DFT results

Calculations on free holes in MgN2O6 [Pa-3, no. 205] with HSE06+SOC (remark: The holes are so heavy that they may hop rather than move in bands, which the calculation assumes) yield an absolute Seebeck coefficient S(T = 900 K) at doping level N = 1e+18 cm⁻³ of 969 μV/K, an absolute Seebeck coefficient S(T = 900 K) at doping level N = 1e+19 cm⁻³ of 771 μV/K, an absolute Seebeck coefficient S(T = 900 K) at doping level N = 1e+20 cm⁻³ of 572 μV/K and an absolute Seebeck coefficient S(T = 900 K) at doping level N = 1e+21 cm⁻³ of 373 μV/K.

With HSE06, we obtain for free holes in TbLiO2 [Pnma, no. 62] a (S²σ/τ)_max at room temperature of 32 ×10¹⁰ W/(m K² s), a (S²σ/τ)_max at T = 600 K of 42 ×10¹⁰ W/(m K² s) and a (S²σ/τ)_max at T = 900 K of 43 ×10¹⁰ W/(m K² s).

With HSE06+SOC, we obtain for free holes in Ba2Ta6O21Te2 [C2/m, no. 12] an absolute Seebeck coefficient S(T = 900 K) at doping level N = 1e+18 cm⁻³ of 812 μV/K, an absolute Seebeck coefficient S(T = 900 K) at doping level N = 1e+19 cm⁻³ of 614 μV/K, an absolute Seebeck coefficient S(T = 900 K) at doping level N = 1e+20 cm⁻³ of 416 μV/K and an absolute Seebeck coefficient S(T = 900 K) at doping level N = 1e+21 cm⁻³ of 217 μV/K.

Calculations on MnNiS4 [C2/m, no. 12] with r²SCAN+rVV10 yield a √⟨u²⟩ per Cartesian component for Ni at 0 K of 0.041 Å, a √⟨u²⟩ per Cartesian component for Mn at 0 K of 0.043 Å and a √⟨u²⟩ per Cartesian component for S at 0 K of 0.050 Å.

With r²SCAN+rVV10 and r²SCAN, we obtain for AuBa2P [R3m, no. 160] a frequency of the strongest IR mode of 184 cm^-1, an infrared intensity I_IR of the strongest IR-active phonon of 1014 km/mol, a total IR intensity of 1548 km/mol and a frequency of the highest polar LO mode of 247 cm^-1.

Calculations on In2Bi2Se5 [P-3m1, no. 164] with HSE06+SOC yield an intrinsic S at room temperature of 10 μV/K, an intrinsic S at 600 K of 13 μV/K and an intrinsic S at 900 K of 8 μV/K.

With r²SCAN+rVV10, we obtain for Sr3P4 [Fdd2] (at 600 K) a frequency below which phonons contribute 50% of κ_L in 100 nm grains of 49 cm^-1 and a frequency below which phonons contribute 90% of κ_L in 100 nm grains of 107 cm^-1.

Calculations on electrons in NaZnF3 [Pnma] with r²SCAN+SOC yield a (S²σ/τ)_max at room temperature of 3.0 ×10¹⁰ W/(m K² s), a (S²σ/τ)_max at T = 600 K of 8.3 ×10¹⁰ W/(m K² s) and a (S²σ/τ)_max at T = 900 K of 15 ×10¹⁰ W/(m K² s).

With r2SCAN, we obtain for Ca2Mg(BO3)2 [C2/m] (at 600 K) a frequency below which phonons contribute 50% of κ_L in 100 nm grains of 122 cm^-1 and a frequency below which phonons contribute 90% of κ_L in 100 nm grains of 414 cm^-1.

Calculations on Al2GaP3 [Cc, no. 9] with r2SCAN (remark: signs depend on the cell's orientation) yield a piezoelectric modulus d31 of -0.2 pC/N, a piezoelectric modulus d32 of -0.2 pC/N, a piezoelectric modulus d33 of 0.4 pC/N and a piezoelectric modulus d35 of 0.0 pC/N.

With r²SCAN+U+SOC, we obtain for Ca4NiO6 [R-3c] (remark: The holes are so heavy that they may hop rather than move in bands, which the calculation assumes) an intrinsic charge-carrier density (n_i, 900 K) of 1.9e+16 per cm³.

With r2SCAN, we obtain for Cu2YO4 [C2/c, no. 15] a Δa/a (%) per 1% ΔV/V of 0.41, a per cent change in b-axis length for a unit-cell volume change of 1 per cent of 0.18 and a Δc/c (%) per 1% ΔV/V of 0.37.

Calculations on BiSr4PO [I4mm, no. 107] (at 300 K) with r²SCAN+rVV10 yield a frequency below which phonons contribute 50% of κ_L in 100 nm grains of 63 cm^-1 and a frequency below which phonons contribute 90% of κ_L in 100 nm grains of 312 cm^-1.

With r2SCAN, we obtain for PaPtMnO6 [C2/c, no. 15] a vib. free energy (50 K) of 65 meV atom⁻¹, a vib. free energy (100 K) of 63 meV atom⁻¹, a vib. free energy (200 K) of 54 meV atom⁻¹, a vib. free energy (298 K) of 37 meV atom⁻¹, a vib. free energy (600 K) of -50 meV atom⁻¹ and a vib. free energy (1000 K) of -221 meV atom⁻¹.

Calculations on BaIr2O6 [R3] with r2SCAN yield a d_NN(Ir–O) of 1.91 Å and a d_NN(Ba–O) of 2.60 Å.

Calculations on trigonal K2GeF6 (at 300 K) with r2SCAN yield a κ_L ∥ a (within one 100 nm grain) of 1.1 W/(m·K), a lattice thermal conductivity along the b axis within a single 100 nm grain of 1.1 W/(m·K) and a lattice thermal conductivity κ_L of an individual 100 nm crystallite along the c axis of 1.1 W/(m·K).